First-principles data

Compound; Space group; System; Functional; Remark; Principal ¹⁷O hyperfine value (smallest in size) [MHz]; Principal ¹⁷O hyperfine value (middle in size) [MHz]; Principal ¹⁷O hyperfine value (largest in size) [MHz]; Core-polarization part of the isotropic ¹⁷O hyperfine coupling [MHz]
cubic Y2O3; -; nitrogen-nitrogen pair (N_O–N_O), charge -1, spin 1/2, about C2 symmetry, nucleus: O with 4 Y at 2.28 to 2.32 Å, 4.59 Å from the atom with the most spin, mean of 2 alike; HSE06 hybrid DFT; this charge is never the stable one; -2.52; -2.54; -7.01; 1.19
alpha-Al2O3; -; calcium-germanium pair (Ca_Al–Ge_Al), charge -1, spin 1/2, about C3 symmetry, nucleus: O with 2 Al at 1.82 to 1.84 Å, 1 Ge at 2.02 Å and 1 Ca at 2.29 Å, 2.02 Å from the atom with the most spin, mean of 3 alike; HSE06 hybrid DFT; this charge is never the stable one; -51.8; -52.0; -83.3; 7.50
HfZrO4; No. 7; nitrogen-yttrium pair (N_O–Y_Zr), polar orthorhombic phase, Hf and Zr in alternate (001) planes, charge +1, spin 1/2, on the O site with 2 Hf and 1 Zr at a mean 2.11 Å, about C1 symmetry, nucleus: O with 2 Hf at 2.06 to 2.24 Å, 1 Zr at 2.15 Å and 1 Y at 2.34 Å, 2.77 Å from the atom with the most spin; HSE06 hybrid DFT; -; -0.91; -0.95; -6.89; 1.28
o-HfO2; No. 29; carbon-nitrogen pair (C_O–N_O), charge 0, spin 1/2, on the O site with 4 Hf at a mean 2.18 Å and the O site with 4 Hf at a mean 2.18 Å, about C1 symmetry, nucleus: O with 3 Hf at 2.01 to 2.26 Å, 2.59 Å from the atom with the most spin; HSE06 hybrid DFT; the electron may be partly the host's own; -6.21; -6.45; -19.0; 2.94
monoclinic ZrO2; -; niobium-vacancy pair (Nb_Zr–V_O), charge -1, spin 1, on the O site with 4 Zr at a mean 2.21 Å, about C1 symmetry, nucleus: O with 3 Zr at 2.14 to 2.23 Å and 1 Nb at 2.25 Å, 2.25 Å from the atom with the most spin; HSE06 hybrid DFT; -; -0.42; 0.71; 4.23; 0.82
HfSiO4; I41/amd; Si on Hf's site next to Ti on Hf's site, charge -1, spin 1/2, about Cs symmetry, nucleus: O with 2 Si at 1.64 to 1.69 Å, 2.84 Å from the atom with the most spin; HSE06 hybrid DFT; -; -6.48; -6.50; -14.4; 1.72
α-quartz SiO2; P3221; N on O's site next to Zr on Si's site, charge +2, spin 1/2, about C1 symmetry, nucleus: O with 2 Si at 1.58 to 1.61 Å, 3.45 Å from the atom with the most spin; HSE06 hybrid DFT; -; 0.59; 0.66; -6.93; 1.87
tetragonal SrTiO3; -; silver replacing titanium (Ag_Ti), charge 0, spin 1/2, about C1 symmetry, nucleus: O with 1 Ag at 1.97 Å, 1 Ti at 2.02 Å and 3 Sr at 2.59 to 2.83 Å, 1.97 Å from the atom with the most spin; HSE06 hybrid DFT; "this charge is never the stable one; some of the distortion may be the host's own"; -6.62; -6.67; -28.2; 5.50
beta-Ga2O3; C2/m; Fe on Ga's site next to Mg on Ga's site, charge -1, spin 5/2, on the Ga site with 6 O at a mean 2.00 Å and the Ga site with 6 O at a mean 2.00 Å, about C1 symmetry, nucleus: O with 3 Ga at 1.85 to 2.09 Å and 1 Fe at 2.07 Å, 2.07 Å from the atom with the most spin; HSE06 hybrid DFT; -; -6.86; -7.07; -15.7; 2.15
anatase (TiO2); -; vanadium replacing titanium, charge +2, spin 1/2, about C1 symmetry, nucleus: O with 3 Ti at 1.91 to 2.00 Å, 2.72 Å from the atom with the most spin, mean of 2 alike; HSE06 hybrid DFT; a lower, rearranged state exists; -2.24; -2.39; -21.1; 5.19
periclase (MgO); -; nitrogen-sodium pair (N_O–Na_Mg), charge +1, spin 1/2, about Cs symmetry, nucleus: O with 6 Mg at 2.09 to 2.15 Å, 2.71 Å from the atom with the most spin, mean of 2 alike; HSE06 hybrid DFT; this charge is never the stable one; 0.33; 0.44; -13.2; 3.53
B4 ZnO; -; palladium replacing zinc (Pd_Zn), charge +1, spin 3/2, about C3v symmetry, nucleus: O with 4 Zn at 1.95 to 1.98 Å, 4.99 Å from the atom with the most spin, mean of 6 alike; HSE06 hybrid DFT; -; -0.22; -0.25; -1.81; 0.38
InGaZnO4; No. 10; tungsten-vacancy pair (W_In–V_In), Ga and Zn ordered in rows, charge -1, spin 1/2, on the In site with 6 O at a mean 2.19 Å and the In site with 6 O at a mean 2.19 Å, about C1 symmetry, nucleus: O with 1 W at 1.92 Å, 1 Ga at 1.96 Å and 1 In at 2.23 Å, 1.92 Å from the atom with the most spin; HSE06 hybrid DFT; sensitive to the k-mesh; 7.77; 10.2; -11.5; 2.19
rutile GeO2; -; arsenic replacing germanium (As_Ge), charge 0, spin 1/2, about D2h symmetry, nucleus: O with 2 Ge at 1.87 to 1.91 Å and 1 As at 1.93 Å, 1.93 Å from the atom with the most spin, mean of 4 alike; HSE06 hybrid DFT; this charge is never the stable one; -92.8; -93.1; -140; 11.4